Calculated properties

Formula	Space group	Case	Theory	Result
Pt₇Rh	Fm-3m, no. 225	at the lattice parameters of RhLi₇	PBEsol+DMFT	largest screened d-shell local moment in the paramagnetic phase 0.275 Bohr magnetons; largest instantaneous d-shell magnetic moment 1.300 Bohr magnetons; quasi-particle mass in units of the bare band mass 1.055
Cu2Sb-type manganese aluminum germanide	-	biaxially strained by -1.5% in the (001) plane	PBEsol+DMFT	largest screened d-shell local moment in the paramagnetic phase 1.809 Bohr magnetons; largest instantaneous d-shell magnetic moment 2.485 Bohr magnetons
Z-phase CrNbN	-	biaxially strained by -0.8% in the (100) plane	PBEsol+DMFT	largest screened d-shell local moment in the paramagnetic phase 0.120 Bohr magnetons; largest instantaneous d-shell magnetic moment 1.903 Bohr magnetons; quasi-particle mass in units of the bare band mass 1.215
HfZrNiCo	F-43m	-	PBEsol+DMFT	largest screened d-shell local moment in the paramagnetic phase 0.371 Bohr magnetons; largest instantaneous d-shell magnetic moment 1.496 Bohr magnetons; quasi-particle mass in units of the bare band mass 1.333